First-principles data

PBEsol ΔSCF on r2SCAN+rVV10 geometries gives a C atom (bonded to 2 H, O and C) of intact adsorbed BuOH on SiO2 (amorphous, dried, strained and exposed Si, free OH: 1.4/nm²) (coverage 0.69 per nm²) (remark: not checked against measurements; one small patch, and a learned potential made the glass; the surface is metastable, as it has a lower form) a core-level C 1s binding-energy shift (relative to C bonded to 2 H, O and C in gaseous BuOH) of 1.03 eV.